Computed values

rhombohedral chromium uranium selenide (Cr4USe8) (R-3m)
functional: r²SCAN
magnetic moment: 1.08 μB per atom

rhombohedral cesium uranium ruthenium oxide (Cs2U3RuO12) (R-3m)
functional: r²SCAN
magnetic moment: 0.00 μB per atom

orthorhombic copper niobium oxide (Cu6NbO8) (F222)
functional: r2SCAN+U
magnetic moment: 0.07 μB per atom

monoclinic rubidium plutonium selenide (Rb2PuSe3) (C2/m)
functional: r2SCAN+rVV10
magnetic moment: 0.67 μB per atom

orthorhombic cobalt hafnium germanide (Co2HfGe) (Cmcm)
functional: r²SCAN
magnetic moment: 0.00 μB per atom

orthorhombic potassium sodium iron oxide (KNa2FeO3) (Pnma)
functional: r2SCAN+U
magnetic moment: 0.00 μB per atom

FrGdHgS3 (Cmcm)
functional: r2SCAN+rVV10
magnetic moment: 0.00 μB per atom

Ba3Ca13 (P-6m2)
functional: r²SCAN
magnetic moment: 0.00 μB per atom